## substrate-free Hf0.5Zr0.5O2 film with a thickness of 5 cation layers, cut parallel to the (111) plane of the polar Pca21 crystal, polar axis: c, ordering: alternate Hf and Zr planes, adsorbate loading per face: 4 H2O per 45 Å²
one-shot HSE06 on r2SCAN+rVV10 orbitals and geometries results
remark: this method missed its lab check; some molecules are loosely bound and turn easily; sensitive to the arrangement of H; the k-mesh can miss a band edge
ionisation energy I from bulk Ev at the surface with positive bound charge: 5.90 eV
ionization energy (IE) from the bulk VBM at the face with negative polarization charge: 7.35 eV

## freestanding ZrO2 membrane with (112) faces and 8 cation layers, derived from the tetragonal P42/nmc polymorph, indices in the a, b, c = 3.6, 3.6, 5.2 Å setting, adsorbate-free
one-shot HSE06 on r2SCAN+rVV10 orbitals and geometries results
remark: this method missed its lab check; it may have no barrier to the lower form; only metastable; the k-mesh can miss a band edge
depth of the bulk valence band maximum below the average of the two surface vacuum levels: 6.97 eV

## substrate-free HfO2 film with a thickness of 8 cation layers, cut parallel to the (101) plane of the polar Pca21 crystal, c as the polar axis, uptake of 1 HF per surface in a 36 Å² cell
r2SCAN+rVV10 results
remark: the same calculation in HSE06 missed its lab check; sensitive to the arrangement of H; the k-mesh can miss a band edge
ionisation energy I from bulk Ev at the surface with positive bound charge: 6.60 eV
ionization energy (IE) from the bulk VBM at the face with negative polarization charge: 9.21 eV